Calculated properties

Crystal	Symmetry	System	Functional	Result
Na2NiBeGa4As3	R3m	spin-orbit: if heavy	DFT (r2SCAN)	300 K resistivity of 8-nm-wide square nanowires from r2SCAN, corrected for spin-orbit interaction where applicable 32.3 uOhm cm
CrB-type YGe	-	spin-orbit: if heavy	DFT (r2SCAN)	300 K resistivity of 8-nm-wide square nanowires from r2SCAN, corrected for spin-orbit interaction where applicable 20.3 uOhm cm
Cu4AlSi	C2/m, no. 12	-	DFT (r2SCAN)	300 K resistivity of 8-nm-wide square nanowires from r2SCAN, corrected for spin-orbit interaction where applicable 17.5 uOhm cm; Drude momentum relaxation time of electrons at 300 K in r2SCAN, with any spin-orbit coupling correction included 12.6 fs; Ziman resistivity ρ_e-ph at T = 77 K (r²SCAN plus SOC correction, if any) 1.02 uOhm cm; plasma frequency ω_p (r²SCAN, with any spin-orbit correction) 7.04 eV; temperature coefficient of the phonon-limited resistivity at 300 K (r2SCAN, with any spin-orbit correction) 0.380 % per K; electrical resistivity anisotropy ratio (max/min) 1.54
Li5Ga2Al2	P-3m1, no. 164	spin-orbit: if heavy	DFT (r2SCAN)	300 K resistivity of 8-nm-wide square nanowires from r2SCAN, corrected for spin-orbit interaction where applicable 33.2 uOhm cm
MgBeBN	P-3m1, no. 164	spin-orbit: if heavy	DFT (r2SCAN)	300 K resistivity of 8-nm-wide square nanowires from r2SCAN, corrected for spin-orbit interaction where applicable 52.4 uOhm cm
Mg2Ni3Ge	P63/mmc, no. 194	spin-orbit: if heavy	DFT (r2SCAN)	300 K resistivity of 8-nm-wide square nanowires from r2SCAN, corrected for spin-orbit interaction where applicable 20.2 uOhm cm
ScTi4C4O	P4/nmm, no. 129	-	DFT (r2SCAN)	300 K resistivity of 8-nm-wide square nanowires from r2SCAN, corrected for spin-orbit interaction where applicable 41.0 uOhm cm; Drude momentum relaxation time of electrons at 300 K in r2SCAN, with any spin-orbit coupling correction included 13.3 fs; Ziman resistivity ρ_e-ph at T = 77 K (r²SCAN plus SOC correction, if any) 1.62 uOhm cm; plasma frequency ω_p (r²SCAN, with any spin-orbit correction) 3.25 eV; temperature coefficient of the phonon-limited resistivity at 300 K 0.504 % per K; maximum-to-minimum directional resistivity ratio from r2SCAN with any spin-orbit coupling correction 12.46
BaAg4Cd	Cmmm, no. 65	spin-orbit: if heavy	DFT (r2SCAN)	300 K resistivity of 8-nm-wide square nanowires from r2SCAN, corrected for spin-orbit interaction where applicable 15.4 uOhm cm
NiBeAs	F-43m, no. 216	spin-orbit: if heavy	DFT (r2SCAN)	300 K resistivity of 8-nm-wide square nanowires from r2SCAN, corrected for spin-orbit interaction where applicable 27.6 uOhm cm
Y3RuO	Pnma, no. 62	spin-orbit: if heavy	DFT (r2SCAN)	300 K resistivity of 8-nm-wide square nanowires from r2SCAN, corrected for spin-orbit interaction where applicable 118.3 uOhm cm
WC-type MoP	-	-	DFT (r2SCAN)	300 K resistivity of 8-nm-wide square nanowires from r2SCAN, corrected for spin-orbit interaction where applicable 17.2 uOhm cm; Drude momentum relaxation time of electrons at 300 K in r2SCAN, with any spin-orbit coupling correction included 14.5 fs; Ziman resistivity ρ_e-ph at T = 77 K (r²SCAN plus SOC correction, if any) 0.96 uOhm cm; plasma frequency ω_p (r²SCAN, with any spin-orbit correction) 5.51 eV; temperature coefficient of the phonon-limited resistivity at 300 K (r2SCAN, with any spin-orbit correction) 0.411 % per K; maximum-to-minimum directional resistivity ratio from r2SCAN with any spin-orbit coupling correction 1.38
PdCuAl3	Cmcm	spin-orbit: if heavy	DFT (r2SCAN)	300 K resistivity of 8-nm-wide square nanowires from r2SCAN, corrected for spin-orbit interaction where applicable 22.2 uOhm cm